Computed values

With PET-OMat-S+D3(BJ) (machine-learned potential), we obtain for YScAlInN4 (space group Pmm2, no. 25) (remark: doubtful: the cell and its end members may not have kept one structure) an energy of mixing from YScIn2N4 and YScAl2N4 in the Pmm2 structure of 91.95 meV/atom.

Calculations on the (100) surface of hafnium disilicide (space group Fddd, no. 70) (film 6.3 angstroms in thickness) with PBE yield a surface energy of 2.02 J/m2.

With PBE, we obtain for a two-dimensional structure of germanium(II) selenide an ionization energy of 4.53 eV.

Calculations on MoRu3 (space group Fm-3m) with LDA yield a net moment of 0.00 μB/atom.

Calculations on NbW3S3Se4Te (space group Cm, no. 8) with r2SCAN+D3(BJ) yield a density of 7.984 g/cm³, a mean distance to the nearest neighbour of 2.479 Å, a lattice constant a of 26.43 Å, a lattice constant b of 3.321 Å, a lattice constant c of 5.747 Å and a β of the conventional cell of 102.5 °.

With PBE, we obtain for the (110) surface of ordered Sn0.5Si0.25Ge0.25 (space group Imm2, no. 44) (H-terminated 4.1 Å slab) a distance between the film's outermost nuclei other than H of 3.919 Å and a shortest distance between two atoms other than H of 2.424 Å.

Calculations on a V_As^{0} center (next to 1 Al and 3 Ga) in Ga2AlAs3 (space group Cm, no. 8) (30-site supercell) with HSE06 yield a largest spin moment on one atom of 0.173 μB.

Calculations on the (010) surface of brannerite-type cadmium metavanadate (film 5.3 angstroms in thickness) with PBEsol yield an ionization energy of 7.02 eV.